Simulation summary

Formula, Case, Method, Remark, Result
InP (F-43m) with a substitutional boron concentration of 1.2×10²¹ cm⁻³ (6.25% of the indium sublattice), "ordered neutral dopants, r2SCAN+rVV10 lattice parameters of the pristine host, spin-orbit coupling neglected", TASK on r2SCAN geometries, not checked against measurements, theoretical Eg (undoped host) 1.814 eV; theoretical HOMO–LUMO gap of the doped supercell over the sampled k-points 1.509 eV
"Sc-substituted GaN (P63mc, Ga-site dopant fraction 2.78%, dopant concentration 1.2×10²¹ cm⁻³)", "periodic neutral impurities, r2SCAN lattice of the undoped host, spin-orbit coupling neglected", TASK on r2SCAN geometries, not checked against measurements, theoretical Eg (undoped host) 2.987 eV; theoretical HOMO–LUMO gap of the doped supercell over the sampled k-points 3.101 eV
InGaZnO4 (R3m) doped with yttrium to 7.7×10²⁰ atoms/cm³ (6.25% of the zinc sites), "non-SOC calculation, crystal with distinct Ga and Zn layers, ordered array of charge-neutral dopants, undoped lattice constants from r2SCAN", r²SCAN, not checked against measurements, theoretical Eg (undoped host) 1.746 eV
"InN:Sn (P6_3mc, N_Sn = 8.9×10²⁰ cm⁻³, substitutional on 2.78% of the In sublattice)", "periodic neutral impurities, r2SCAN lattice of the undoped host, spin-orbit coupling neglected", r²SCAN, not checked against measurements, theoretical Eg (undoped host) 0.069 eV
BP (F-43m) with a substitutional oxygen concentration of 2.7×10²¹ cm⁻³ (6.25% of the phosphorus sublattice), "neutral dopant in a 3m configuration, repeated periodically, cell clamped at the dopant-free r2SCAN lattice, SO coupling ignored", HSE06 on r2SCAN geometries, not checked against measurements, theoretical Eg (undoped host) 1.964 eV
"InN:Se (P6_3mc, N_Se = 4.5×10²⁰ cm⁻³, substitutional on 1.39% of the N sublattice)", "periodic neutral impurities, r2SCAN lattice of the undoped host, spin-orbit coupling neglected", r²SCAN, not checked against measurements, theoretical Eg (undoped host) 0.068 eV
"I-doped CdTe (F-43m, 2.3×10²⁰ cm⁻³, 1.56% of Te sites substituted)", "ordered neutral dopants, r2SCAN+rVV10 lattice parameters of the pristine host, spin-orbit coupling neglected", r²SCAN, not checked against measurements, theoretical Eg (undoped host) 1.208 eV
"Mg-doped SiGe (F-43m, 7.3×10²⁰ cm⁻³, 3.12% of Ge sites substituted)", "ordered alloy, neutral dopants in a periodic supercell, undoped r2SCAN lattice parameters, without SOC", HSE06 on r2SCAN geometries, not checked against measurements, theoretical Eg (undoped host) 1.091 eV
4H-SiC (P63mc) with V on 2.78% of the C sites (1.3×10²¹ cm⁻³), "periodic array of neutral dopants, site beside 4 Si (hexagonal), at the undoped r2SCAN lattice, site symmetry m, no spin-orbit coupling", LAK on r2SCAN geometries, not checked against measurements, theoretical Eg (undoped host) 3.008 eV
O-substituted 3C-SiC (F-43m) at a doping level of 1.5×10²¹ atoms/cm³ (3.12% of Si lattice positions), "neutral dopant superlattice, r2SCAN cell parameters of the undoped host, mm2 (C2v) symmetry at the dopant, SOC excluded", HSE06 on r2SCAN geometries, not checked against measurements, theoretical Eg (undoped host) 2.223 eV
"2H-MoS2:Ti (P63/mmc, 12.5% Mo-site substitution, [Ti] = 2.3×10²¹ cm⁻³)", "layered bulk, neutral dopants in a periodic supercell, undoped r2SCAN+rVV10 lattice parameters, without SOC", HSE06 on r2SCAN+rVV10 geometries, not checked against measurements, theoretical Eg (undoped host) 1.489 eV
ZnTe (F-43m) with a substitutional chlorine concentration of 1.1×10²¹ cm⁻³ (6.25% of the tellurium sublattice), "ordered neutral dopants, r2SCAN+rVV10 lattice parameters of the pristine host, spin-orbit coupling neglected", LAK on r2SCAN geometries, not checked against measurements, theoretical Eg (undoped host) 2.134 eV
"ZnO:S (P6_3mc, N_S = 5.9×10²⁰ cm⁻³, substitutional on 1.39% of the O sublattice)", "periodic neutral impurities, r2SCAN lattice of the undoped host, spin-orbit coupling neglected", r²SCAN, not checked against measurements, theoretical Eg (undoped host) 1.232 eV; theoretical HOMO–LUMO gap of the doped supercell over the sampled k-points 1.242 eV
"Si:Zn (Fd-3m, [Zn] = 3.9×10²⁰ cm⁻³, 0.781% of Si sites)", "periodic neutral impurities, r2SCAN lattice of the undoped host, spin-orbit coupling neglected", LAK on r2SCAN geometries, not checked against measurements, theoretical Eg (undoped host) 1.136 eV
"In2O3:F (Ia-3, [F] = 4.8×10²⁰ cm⁻³, 1.04% of O sites)", "periodic neutral impurities, r2SCAN lattice of the undoped host, spin-orbit coupling neglected", TASK on r2SCAN geometries, not checked against measurements, theoretical Eg (undoped host) 2.666 eV
SrTiO3 in the cubic Pm-3m structure with 1.23% of the O atoms replaced by Cl (6.2×10²⁰ cm⁻³), "periodic neutral impurities, r2SCAN lattice of the undoped host, spin-orbit coupling neglected", r²SCAN, not checked against measurements, theoretical Eg (undoped host) 2.279 eV
InSb (F-43m) with S on 6.25% of the Sb sites (9.0×10²⁰ cm⁻³), "periodic array of neutral dopants, at the undoped r2SCAN+rVV10 lattice, no spin-orbit coupling", r²SCAN, not checked against measurements, theoretical Eg (undoped host) 0.106 eV
"Te-doped InSb (F-43m, 2.3×10²⁰ cm⁻³, 1.56% of Sb sites substituted)", "ordered neutral dopants, r2SCAN+rVV10 lattice parameters of the pristine host, spin-orbit coupling neglected", LAK on r2SCAN geometries, not checked against measurements, theoretical Eg (undoped host) 0.346 eV